Calculated properties

The recoil ejection of H from the surface of initially bare Si(100), with buckled dimers (p(2×2)), then modified (added HCl: 0.8 per nm²) (kick along the outward normal to the H atom, which has 1 H-Si bond to the surface and lies 0.49 Å below the highest atom, 1.18 nm² cell at 0 K) was studied in r2SCAN (remark: Bader's method divides the host's own bonds unreliably), where its average QTAIM charge of the Si atoms directly bonded to it before the impulse equals 0.76 e.